DFT results

## underdense amorphous InGaZnO4 of density 4.75 g/cm³, H atom (of a hydroxyl; nearest O at 0.998 and 1.73 Å; its O has Zn at 2.00 Å (which has 4 O), Zn at 2.01 Å (4 O), Zn at 2.06 Å (4 O)) at interstitial H (charge -1; as a hydroxyl; nearest metals Zn at 2.4 Å, Zn at 2.4 Å, Zn at 2.5 Å, Zn at 2.5 Å and Ga at 2.6 Å)
HSE06 on r²SCAN geometries results
remark: such values missed their lab check, which had only other elements; a learned potential made the glass; it may ionize in a larger cell; metals trap two of the electrons, and in HSE06 such forms are almost never as stable as charge +1
²H quadrupole coupling constant C_Q: 0.196 MHz
electric field gradient asymmetry parameter: 0.04